Simulation summary

FeNi5Al2 (I4/mmm) by EAM (force field) (remark: without LO-TO splitting) => highest-frequency Γ mode without LO–TO splitting 341 cm-1
Ti4NiRh (P4/mmm) by SevenNet-0 (machine-learned potential) (remark: without LO-TO splitting) => highest-frequency Γ mode without LO–TO splitting 254 cm-1
FePd3Ni4 (I4/mmm) by EAM (force field) (remark: without LO-TO splitting) => highest-frequency Γ mode without LO–TO splitting 262 cm-1
CsBrF2 (R-3m) by PBEsol (remark: without LO-TO splitting) => highest-frequency Γ mode without LO–TO splitting 454 cm-1
NiPtAgCuGa4 (Pmm2) by SevenNet-l3i5 (machine-learned potential) (remark: without LO-TO splitting) => highest-frequency Γ mode without LO–TO splitting 209 cm-1
Sr2NiPdS4 (C2/m) by PET-OMat-S (machine-learned potential) (remark: without LO-TO splitting) => highest-frequency Γ mode without LO–TO splitting 345 cm-1
Ga4AlAs5 (I-4), +0.5% biaxial strain in the (001) plane by MACE-MPA-0 (machine-learned potential) (remark: without LO-TO splitting) => highest-frequency Γ mode without LO–TO splitting 323 cm-1
Cs2La2OSe3 (P3m1) by PBEsol (remark: without LO-TO splitting) => highest-frequency Γ mode without LO–TO splitting 299 cm-1
BaZn7O8 (P3m1) by MACE-MPA-0 (machine-learned potential) (remark: without LO-TO splitting) => highest-frequency Γ mode without LO–TO splitting 521 cm-1
UFe3B2 (P6/mmm), under biaxial strain of +4.5% in the (0001) plane by CHGNet 0.3.0 (machine-learned potential) (remark: without LO-TO splitting) => highest-frequency Γ mode without LO–TO splitting 498 cm-1
HfTiRuFe (P4mm) by PET-OMat-S (machine-learned potential) (remark: without LO-TO splitting) => highest-frequency Γ mode without LO–TO splitting 306 cm-1
CaBi2TiO6 (R3) by SevenNet-0 (machine-learned potential) (remark: without LO-TO splitting) => highest-frequency Γ mode without LO–TO splitting 618 cm-1
CsMg2Zn2As3 (Pmmm) by PET-MAD-S 1.6 (machine-learned potential) (remark: without LO-TO splitting) => highest-frequency Γ mode without LO–TO splitting 307 cm-1
PdCu4Ag2In2 (C2/m) by PET-OMat-S (machine-learned potential) (remark: without LO-TO splitting) => highest-frequency Γ mode without LO–TO splitting 179 cm-1
BaSeI (Immm) by PBEsol (remark: without LO-TO splitting) => highest-frequency Γ mode without LO–TO splitting 279 cm-1
Sc4CoCu3 (P4/mmm) by MACE-MPA-0 (machine-learned potential) (remark: without LO-TO splitting) => highest-frequency Γ mode without LO–TO splitting 203 cm-1
CrFe3 (Pmmn) by MACE-MPA-0 (machine-learned potential) (remark: without LO-TO splitting) => highest-frequency Γ mode without LO–TO splitting 182 cm-1
Hf2Co6B (Fm-3m) by PBEsol (remark: without LO-TO splitting) => highest-frequency Γ mode without LO–TO splitting 672 cm-1
C10H4Br2N4S4 (P21/c), external pressure of 1 GPa by rVV10 (remark: without LO-TO splitting) => highest-frequency Γ mode without LO–TO splitting 3157 cm-1
C17H10FN3O2 (P-1), external pressure of 3 GPa by rVV10 (remark: without LO-TO splitting) => highest-frequency Γ mode without LO–TO splitting 3214 cm-1
Ti2MoSi2 (P4/mbm) by PET-OMat-S (machine-learned potential) (remark: without LO-TO splitting) => highest-frequency Γ mode without LO–TO splitting 472 cm-1
KRbLa2O4 (P-6m2) by r2SCAN (remark: without LO-TO splitting) => highest-frequency Γ mode without LO–TO splitting 441 cm-1
LaScO3 (P3m1), lattice parameters set to LaYO3 values by MACE-MPA-0 (machine-learned potential) (remark: without LO-TO splitting) => highest-frequency Γ mode without LO–TO splitting 574 cm-1
CuAl2AsSe2 (I-4m2) by PET-MAD-S 1.6 (machine-learned potential) (remark: without LO-TO splitting) => highest-frequency Γ mode without LO–TO splitting 396 cm-1
Ba4Mg3Li (P4/mmm) by HSE06 (remark: without LO-TO splitting) => highest-frequency Γ mode without LO–TO splitting 210 cm-1
ZrNi3Si2 (C2/m) by PET-OMat-S (machine-learned potential) (remark: without LO-TO splitting) => highest-frequency Γ mode without LO–TO splitting 450 cm-1
Pb2MgZnS4 (Pm) by PET-MAD-S 1.6 (machine-learned potential) (remark: without LO-TO splitting) => highest-frequency Γ mode without LO–TO splitting 360 cm-1
ZrCoGa2 (Cmcm) by PET-OMat-S (machine-learned potential) (remark: without LO-TO splitting) => highest-frequency Γ mode without LO–TO splitting 252 cm-1
Ca2MnCl6 (R-3) by BEEF-vdW (remark: without LO-TO splitting) => highest-frequency Γ mode without LO–TO splitting 236 cm-1
LaHg2Zn (Fm-3m) by PBEsol (remark: without LO-TO splitting) => highest-frequency Γ mode without LO–TO splitting 126 cm-1
Al2H2FBr3 (P3m1) by PET-MAD-S 1.6+D3(BJ) (machine-learned potential) (remark: without LO-TO splitting) => highest-frequency Γ mode without LO–TO splitting 1178 cm-1
Zr4NbN4 (I4/m) by PBEsol (remark: without LO-TO splitting) => highest-frequency Γ mode without LO–TO splitting 583 cm-1